Computed values

r2SCAN+rVV10 run on H-terminated Si(100)-(2×1) (one H per dimer atom), band of the rock of CH3 bonded to N (mixed with the rock of CH3 bonded to C; the lower in wavenumber of 2 such; 5 modes per cell) at the reacting site after the step Si-H* + Hf(NEtMe)4 → Si-Hf(NEtMe)3* + HNEtMe, A_cell = 1.2 nm² (remark: not checked against measurements; this method's intensities are noisy on Si and Ge, and weak ones by twofold or more; the product may have lower forms) finished: infrared intensity (per cell, field normal to the surface) = 5.3 km/mol
PBEsol run on hydroxylated monoclinic HfO2(-111) with terminal and bridging OH densities of 2.3 and 2.3 nm⁻² respectively, band of the symmetric C-H stretch of CH3 bonded to Si (3 modes per cell) at the reacting site after the step O-H* + SiMe3(NMe2) → O-SiMe3* + HNMe2, A_cell = 1.3 nm² (remark: not checked against measurements; the product may have lower forms; rough, from few k-points) finished: infrared intensity (per cell, summed over both in-plane directions) = 3.0 km/mol